{"formula": "IrCu2Al3", "sg": "Fmm2", "xc": "r2SCAN", "mean density of states in a window of roughly ±0.2 eV centred on EF [states/eV per atom]": 0.305}